Within r²SCAN on r²SCAN+rVV10 geometries, reacted acetone (turned into C4H9O (with CH3 from the slab, on Si)) on amorphous SiO2 surface at a coverage of 4.1 Si-CH3 groups per nm² (adsorbed at a surface density of 0.69 × 10¹⁴ per cm²) (remark: one small patch, and a learned potential made the glass; other products may be lower) is found to have a ΔE_vac relative to the adsorbate-free surface of -0.21 eV.
Within r²SCAN on r²SCAN+rVV10 geometries, intact adsorbed HfF4 on (-111)-oriented monoclinic HfO2 after surface hydroxylation (2.3 × 10¹⁴ terminal and 2.3 × 10¹⁴ bridging OH groups/cm²) (adsorbed at a surface density of 0.76 × 10¹⁴ per cm²) is found to have a ΔE_vac relative to the adsorbate-free surface of 0.64 eV.
The adsorbed product of the step MoCl5 → MoCl4* + Cl* on bare α-Al2O3(0001) (coverage 0.73 per nm²) was studied in r²SCAN on r²SCAN+rVV10 geometries (remark: the product may have lower forms), where its ΔE_vac relative to the adsorbate-free surface equals 0.87 eV.